First-principles data

With DFT-r2SCAN, we obtain for a vacancy of N in h-BN (space group P63/mmc) (at the measured lattice, charge -1) (remark: the vacancy's electrons may be shared out unevenly) a Q_B (Bader, single atom at r = 1.1 Å from the defect centre) of 1.17 e, a Q_B (Bader, single atom at r = 1.3 Å from the defect centre) of 1.33 e, a Q_B (Bader, single atom at r = 1.4 Å from the defect centre) of 1.34 e, a 4-atom average of the N net atomic charge (Bader) at 2.4 Å from the defect center of -2.20 e, a 2-atom average of the N net atomic charge (Bader) at 2.5 Å from the defect center of -2.23 e and a Q_B (Bader, single atom at r = 2.8 Å from the defect centre) of 2.20 e.